DFT results

| Formula | Symmetry | System | Functional | Energy relative to the unstrained structure [meV per atom] | Average in-plane normal stress (+ tensile, − compressive) [GPa] |
|---|---|---|---|---|---|
| Ba2LaTaO6 | C2/m | -2% biaxial strain in the (001) plane | DFT (PBEsol) | 7.233 | -3.591 |